Compound  Space group  Case  Functional  Remark  Ta 4f binding energy minus that of tantalum substituting for hafnium in charge state +1 [eV]
ordered Hf0.5Zr0.5O2  Pc, no. 7  tantalum-gallium pair (Ta_Hf–Ga_Hf), polar orthorhombic phase, Hf and Zr in alternate (001) planes, charge -2, atom: Ta with 7 O at 1.90 to 2.17 Å, part of the defect  PBEsol ΔSCF on r²SCAN geometries  such values missed their lab check, which had only other elements; the frozen core may make Ta's shifts 10 to 20% too large; less sure, as charge may have moved towards the hole  -1.52